Computed values

GeI2 (space group R-3m) by r²SCAN+rVV10 -> monolayer ionization energy 6.01 eV, electron affinity of an isolated layer 3.59 eV, monolayer thickness t (top to bottom atomic plane) 3.50 Å, single-layer strain on separation from the parent crystal 0.0 %, basal spacing of the crystal 6.95 Å, nearest atom-pair distance across the interlayer gap 4.22 Å
thorium tritelluride (space group #63) by r²SCAN+rVV10 -> monolayer ionization energy 5.83 eV, electron affinity of an isolated layer 4.82 eV, monolayer thickness t (top to bottom atomic plane) 7.04 Å, basal spacing of the crystal 10.63 Å, nearest atom-pair distance across the interlayer gap 4.23 Å
bismuth telluride (space group #164) by r²SCAN+rVV10 -> monolayer ionization energy 5.64 eV, electron affinity of an isolated layer 4.36 eV, monolayer thickness t (top to bottom atomic plane) 7.53 Å, single-layer strain on separation from the parent crystal 0.0 %, basal spacing of the crystal 10.75 Å, nearest atom-pair distance across the interlayer gap 4.08 Å
platinum dioxide (space group #64) by r²SCAN+rVV10 -> monolayer ionization energy 7.29 eV, electron affinity of an isolated layer 5.16 eV, monolayer thickness t (top to bottom atomic plane) 1.89 Å, basal spacing of the crystal 4.23 Å, nearest atom-pair distance across the interlayer gap 2.83 Å
PtTe2 (space group R-3m) by r²SCAN+rVV10 -> monolayer ionization energy 4.90 eV, electron affinity of an isolated layer 4.12 eV, monolayer thickness t (top to bottom atomic plane) 2.81 Å, basal spacing of the crystal 5.97 Å, nearest atom-pair distance across the interlayer gap 3.90 Å
Hf2ZrS6 (space group C2/m) by r²SCAN+rVV10 -> monolayer ionization energy 6.74 eV, electron affinity of an isolated layer 5.18 eV, monolayer thickness t (top to bottom atomic plane) 2.88 Å, single-layer strain on separation from the parent crystal 0.0 %, basal spacing of the crystal 6.01 Å, nearest atom-pair distance across the interlayer gap 3.75 Å
NiPt2Se6 (space group #12) by r²SCAN+rVV10 -> monolayer ionization energy 5.69 eV, electron affinity of an isolated layer 4.89 eV, monolayer thickness t (top to bottom atomic plane) 2.68 Å, basal spacing of the crystal 5.70 Å, nearest atom-pair distance across the interlayer gap 3.69 Å
LiSc2I6 (space group #2) by r²SCAN+rVV10 -> monolayer ionization energy 4.34 eV, electron affinity of an isolated layer 3.77 eV, monolayer thickness t (top to bottom atomic plane) 3.81 Å, basal spacing of the crystal 6.97 Å, nearest atom-pair distance across the interlayer gap 4.17 Å
palladium ditelluride (space group #64) by r²SCAN+rVV10 -> monolayer ionization energy 4.72 eV, electron affinity of an isolated layer 4.49 eV, monolayer thickness t (top to bottom atomic plane) 2.80 Å, basal spacing of the crystal 5.51 Å, nearest atom-pair distance across the interlayer gap 3.40 Å
LiTi2I6 (space group #2) by r²SCAN+U+rVV10 -> monolayer ionization energy 5.39 eV, electron affinity of an isolated layer 4.65 eV, monolayer thickness t (top to bottom atomic plane) 3.49 Å, single-layer strain on separation from the parent crystal 0.0 %, basal spacing of the crystal 6.85 Å, nearest atom-pair distance across the interlayer gap 4.18 Å
Hf2ZrSe6 (space group #12) by r²SCAN+rVV10 -> monolayer ionization energy 5.92 eV, electron affinity of an isolated layer 5.04 eV, monolayer thickness t (top to bottom atomic plane) 3.13 Å, single-layer strain on separation from the parent crystal 0.0 %, basal spacing of the crystal 6.36 Å, nearest atom-pair distance across the interlayer gap 3.86 Å
ordered VI0.5Br1.5 (space group #12) by r²SCAN+U+rVV10 -> monolayer ionization energy 5.86 eV, electron affinity of an isolated layer 2.92 eV, monolayer thickness t (top to bottom atomic plane) 3.71 Å, single-layer strain on separation from the parent crystal 0.0 %, basal spacing of the crystal 6.53 Å, nearest atom-pair distance across the interlayer gap 3.93 Å
PdSnSe4 (space group #10) by r²SCAN+rVV10 -> monolayer ionization energy 5.91 eV, electron affinity of an isolated layer 5.24 eV, monolayer thickness t (top to bottom atomic plane) 3.02 Å, basal spacing of the crystal 5.61 Å, nearest atom-pair distance across the interlayer gap 3.39 Å
PdSnS4 (space group P2/m) by r²SCAN+rVV10 -> monolayer ionization energy 6.57 eV, electron affinity of an isolated layer 5.56 eV, monolayer thickness t (top to bottom atomic plane) 2.82 Å, basal spacing of the crystal 5.53 Å, nearest atom-pair distance across the interlayer gap 3.42 Å
Bi4(P2S6)3 (space group #14) by r²SCAN+rVV10 -> monolayer ionization energy 6.26 eV, electron affinity of an isolated layer 3.90 eV, monolayer thickness t (top to bottom atomic plane) 10.61 Å, basal spacing of the crystal 10.11 Å, nearest atom-pair distance across the interlayer gap 3.14 Å
AuInTe2 (space group #49) by r²SCAN+rVV10 -> monolayer ionization energy 5.75 eV, electron affinity of an isolated layer 3.84 eV, monolayer thickness t (top to bottom atomic plane) 3.35 Å, basal spacing of the crystal 5.00 Å, nearest atom-pair distance across the interlayer gap 3.69 Å